First-principles data

## NaCd2InSe3S in Cm, no. 8
r²SCAN results
directional harmonic mean hole mass ⟨1/m_h*⟩⁻¹: 0.419 m_e
highest Gamma-point phonon wavenumber of the calculated cell: 300.1 cm⁻¹
mixing enthalpy with respect to I-42m NaCd2InS4 and I-42m NaCd2InSe4: 1.527 meV atom⁻¹

## AgAuAlAsS4 in P1, no. 1
r²SCAN results
remark: doubtful
directional harmonic mean hole mass ⟨1/m_h*⟩⁻¹: 1.865 m_e

## Sc3BiSeTe5 in Cm, no. 8
rVV10 results
remark: doubtful
directional harmonic mean hole mass ⟨1/m_h*⟩⁻¹: 0.631 m_e

## BaSrBiTaO6 in R3, no. 146
SG4 results
remark: doubtful
directional harmonic mean hole mass ⟨1/m_h*⟩⁻¹: 0.540 m_e

## Ca2MgSe3 in P-3m1, no. 164
r²SCAN results
directional harmonic mean hole mass ⟨1/m_h*⟩⁻¹: 0.448 m_e
arithmetic mean of the Voigt and Reuss shear moduli: 36.07 GPa
Young's modulus (Voigt–Reuss–Hill average): 89.18 GPa
C11: 100.9 GPa
C12: 33.45 GPa

## CuFe2IO6 in R3, no. 146
HISS results
remark: doubtful
directional harmonic mean hole mass ⟨1/m_h*⟩⁻¹: 7.410 m_e

## CuSCO3F3 in R-3, no. 148
r2SCAN+rVV10 results
directional harmonic mean hole mass ⟨1/m_h*⟩⁻¹: 5.439 m_e

## Cs5CuSb2 in R-3m
r²SCAN results
directional harmonic mean hole mass ⟨1/m_h*⟩⁻¹: 0.936 m_e

## KMgAgTe2 in I-4m2, no. 119
PBEsol results
directional harmonic mean hole mass ⟨1/m_h*⟩⁻¹: 0.744 m_e
arithmetic mean of the Voigt and Reuss shear moduli: 8.67 GPa
Young's modulus (Voigt–Reuss–Hill average): 23.22 GPa
C11: 54.54 GPa
C12: 8.84 GPa

## Sc4SeS5 in Pm, no. 6
PBEsol results
directional harmonic mean hole mass ⟨1/m_h*⟩⁻¹: 0.375 m_e
arithmetic mean of the Voigt and Reuss shear moduli: 25.85 GPa
Young's modulus (Voigt–Reuss–Hill average): 65.11 GPa
highest Gamma-point phonon wavenumber of the calculated cell: 370.5 cm⁻¹
mixing enthalpy with respect to P21/m Sc2Se3 and P21/m Sc2S3: 0.709 meV atom⁻¹
Poisson's ratio (Voigt–Reuss–Hill average): 0.259

## KNaPH in P3m1, no. 156
rMGGAC results
directional harmonic mean hole mass ⟨1/m_h*⟩⁻¹: 1.149 m_e

## Pt4SeS3 in I-42m, no. 121
HISS results
remark: doubtful
directional harmonic mean hole mass ⟨1/m_h*⟩⁻¹: 0.653 m_e

## CdSn2Br6 in C2/m, no. 12
r2SCAN+rVV10 results
directional harmonic mean hole mass ⟨1/m_h*⟩⁻¹: 0.815 m_e
arithmetic mean of the Voigt and Reuss shear moduli: 10.51 GPa
Young's modulus (Voigt–Reuss–Hill average): 26.75 GPa
highest Gamma-point phonon wavenumber of the calculated cell: 166.2 cm⁻¹
Poisson's ratio (Voigt–Reuss–Hill average): 0.272

## SiGe3Cl8 in Pm, no. 6
LDA results
directional harmonic mean hole mass ⟨1/m_h*⟩⁻¹: 0.548 m_e
highest Gamma-point phonon wavenumber of the calculated cell: 596.4 cm⁻¹
mixing enthalpy with respect to Pnma SiCl2 and Pnma GeCl2: 1.338 meV atom⁻¹

## Na2BaO2 in P-3m1, no. 164
PBEsol results
remark: doubtful
directional harmonic mean hole mass ⟨1/m_h*⟩⁻¹: 2.099 m_e

## Na3Li3H4At2 in C222, no. 21
AM05 results
directional harmonic mean hole mass ⟨1/m_h*⟩⁻¹: 0.775 m_e

## BaSr2Mg6N6 in P-31m, no. 162
vdW-DF-cx results
directional harmonic mean hole mass ⟨1/m_h*⟩⁻¹: 0.443 m_e

## Mg3HgS2Se2 in R3m
r²SCAN results
directional harmonic mean hole mass ⟨1/m_h*⟩⁻¹: 0.449 m_e

## Cd2Ge2P3As in C2, no. 5
GLLB-SC results
directional harmonic mean hole mass ⟨1/m_h*⟩⁻¹: 0.154 m_e

## KAlSbH in R3m
vdW-DF3-opt1 results
directional harmonic mean hole mass ⟨1/m_h*⟩⁻¹: 0.264 m_e
arithmetic mean of the Voigt and Reuss shear moduli: 16.85 GPa
Young's modulus (Voigt–Reuss–Hill average): 42.39 GPa
C11: 67.51 GPa
C12: 24.53 GPa

## Sn2Pb2S2TeSe in Pm
r2SCAN+rVV10 results
directional harmonic mean hole mass ⟨1/m_h*⟩⁻¹: 0.417 m_e

## GaAl3As3Bi in Pmm2, no. 25
r²SCAN results
remark: doubtful
directional harmonic mean hole mass ⟨1/m_h*⟩⁻¹: 0.166 m_e

## CuInCl4 in I-4, no. 82
r2SCAN+D3(BJ)+SOC results
remark: doubtful
directional harmonic mean hole mass ⟨1/m_h*⟩⁻¹: 7.091 m_e

## BiScS3 in P21/m, no. 11
PBEsol results
directional harmonic mean hole mass ⟨1/m_h*⟩⁻¹: 0.532 m_e
arithmetic mean of the Voigt and Reuss shear moduli: 16.87 GPa
Young's modulus (Voigt–Reuss–Hill average): 43.33 GPa
Poisson's ratio (Voigt–Reuss–Hill average): 0.285
longitudinal wave velocity of the polycrystalline aggregate: 3.446 km/s

## SrGa2B2O7 in R32, no. 155
PBEsol results
remark: doubtful
directional harmonic mean hole mass ⟨1/m_h*⟩⁻¹: 7.343 m_e

## LiO2Cl in Cmcm, no. 63
AK13 results
remark: doubtful
directional harmonic mean hole mass ⟨1/m_h*⟩⁻¹: 5.297 m_e

## sodium antimonite in C2/c, no. 15
PBEsol results
directional harmonic mean hole mass ⟨1/m_h*⟩⁻¹: 0.873 m_e
arithmetic mean of the Voigt and Reuss shear moduli: 22.72 GPa
Young's modulus (Voigt–Reuss–Hill average): 57.20 GPa
highest Gamma-point phonon wavenumber of the calculated cell: 572.7 cm⁻¹
Poisson's ratio (Voigt–Reuss–Hill average): 0.259
longitudinal wave velocity of the polycrystalline aggregate: 3.796 km/s

## AgHg2GaS4 in I-42m, no. 121
r²SCAN results
directional harmonic mean hole mass ⟨1/m_h*⟩⁻¹: 0.287 m_e

## Cd4Zn2S3Se3 in P3m1, no. 156
LDA results
directional harmonic mean hole mass ⟨1/m_h*⟩⁻¹: 0.243 m_e

## Zr2Pt2GeSi in R3m, no. 160
PBEsol results
directional harmonic mean hole mass ⟨1/m_h*⟩⁻¹: 0.442 m_e
arithmetic mean of the Voigt and Reuss shear moduli: 66.29 GPa
Young's modulus (Voigt–Reuss–Hill average): 175.2 GPa
C11: 258.9 GPa
C12: 120.2 GPa

## La2YScO8 in Cm
r2SCAN+D3(BJ) results
directional harmonic mean hole mass ⟨1/m_h*⟩⁻¹: 1.905 m_e
mixing enthalpy with respect to Cm LaYO4 and Cm LaScO4: 3.326 meV atom⁻¹

## Mg4P2O in I4/mmm
MS-PBEl results
remark: doubtful
directional harmonic mean hole mass ⟨1/m_h*⟩⁻¹: 0.592 m_e